First-principles data

PBEsol gives rhombohedral NaYSSe (R3m, no. 160) (strained +1.5% in shear between [0001] and [1-100]) a median energy of optical excitations of 5.557 eV, a strain energy of 0.423 meV/atom and a τ of 0.387 GPa.
HSE06 gives SiTe (Cmc21) a computed band gap of 0.85 eV. As measured, SiTe (amorphous) has an optical gap of 1.24 eV (mobility edge to mobility edge transition, pump-probe reflectivity).
DD-RSH-CAM gives rhombohedral ordered GaP0.75As0.25 (R3m, no. 160) a computed band gap of 2.19 eV. In the lab, GaP0.75As0.25 (alloy, F-43m) shows a band gap of 2.12 eV (300 K, indirect, single-crystal epitaxial film, optical measurement).
HSE06 gives orthorhombic LaY2ScP4 (Imma, no. 74) ((001)-plane biaxial strain: -1.5%) a computed band gap of 0.00 eV.
PBEsol predicts that Na2CuF4 (P21/c) (+1.2% biaxial strain in the (010) plane) has a net magnetic moment μ of 0.14 μB per atom.
MS-B86bl gives rhombohedral Sb6MoO12 (R-3, no. 148) (remark: doubtful) a mh* (harmonic average over directions) of 1.272 mₑ.
LMBJ predicts that La3Ag3Sb4 (I-43d) has a conduction-band effective mass of 0.37 mₑ.
r²SCAN gives cubic ZnO2 (zinc dioxide) (Fm-3m, no. 225) a D(E) averaged from about 0.2 eV below to about 0.2 eV above EF of 1.191 states/eV per atom, an average vF of 2.969 10⁵ m/s and a total energy with respect to the Pa-3 structure of 668.0 meV/atom.
SCAN predicts that SiPb (I-4m2) has a D(E) averaged from about 0.2 eV below to about 0.2 eV above EF of 0.442 states/eV per atom and an average vF of 12.37 10⁵ m/s.
r²SCAN gives tetragonal Ti5Ni3 (P4/mmm, no. 123) ((001)-plane biaxial strain: -2.4%) a D(E) averaged from about 0.2 eV below to about 0.2 eV above EF of 0.996 states/eV per atom, a strain energy of 8.626 meV/atom and a mean in-plane stress σ∥ (positive = tensile) of -3.426 GPa.
r²SCAN gives orthorhombic Ag2HgSnS2Te2 (Aem2, no. 39) (remark: doubtful: the gap is so narrow that the bands may be inverted) a conduction-band effective mass of 0.05 mₑ.
PET-MAD-S 1.6 (machine-learned potential) gives Zr2Ge (P4/nmm) a lowest optical phonon frequency at Γ (imaginary shown as negative) of 96.05 cm⁻¹.
MACE-MPA-0 (machine-learned potential) predicts that monoclinic Hf2ZrO (Cc, no. 9) has an isotropic shear modulus μ (Hill approximation) of 60.05 GPa, a VRH Young's modulus of 160.4 GPa, an isotropic Poisson ratio (VRH) of 0.336, a longitudinal wave velocity of the polycrystalline aggregate of 4.699 km s⁻¹, a transverse elastic wave velocity in the polycrystal of 2.337 km s⁻¹ and a Debye temperature from elastic constants of 300.6 K.
MEAM (force field) gives tetragonal Pt5Cu (P4/mmm, no. 123) a total energy with respect to the Cmmm structure of 33.60 meV/atom.
LDA gives V4Al (Fmmm) (on the lattice of Nb4Al) a D(E) averaged from about 0.2 eV below to about 0.2 eV above EF of 1.736 states/eV per atom.
HSE06 predicts that Sc2CdGeO5 (P3m1) (on the lattice of Sc2ZnGeO5) has a computed lowest direct bandgap of 3.129 eV and a median energy of optical excitations of 7.367 eV.